Compound	Symmetry	Case	Theory	Remark	Distance between the Nb-N neighbours that the load stretches most (at 7.5% biaxial strain) [Å]	Distance between the Nb-N neighbours that the load stretches most (at 8% biaxial strain) [Å]	Distance between the Nb-N neighbours that the load stretches most (at 10% biaxial strain) [Å]	Distance between the Nb-N neighbours that the load stretches most (at 12% biaxial strain) [Å]	Distance between the Nb-N neighbours that the load stretches most (at 14% biaxial strain) [Å]	Distance between the Nb-N neighbours that the load stretches most (at 16% biaxial strain) [Å]
niobium(III) nitride	Fm-3m	biaxial tension, εxx = εyy, σzz = 0, z ⊥ (110)	r²SCAN	in r2SCAN the structure is unstable, or nearly so, even before it's strained	2.371	2.382	2.426	2.470	2.514	2.558